First-principles data

Ag₂TiSTe₂ in Cmc2₁ by HSE06 (remark: doubtful: the cells may differ in a second way, such as a distortion that only some of them made, so their differences needn't come from the stated change) -> electron effective mass m* 0.75 m_e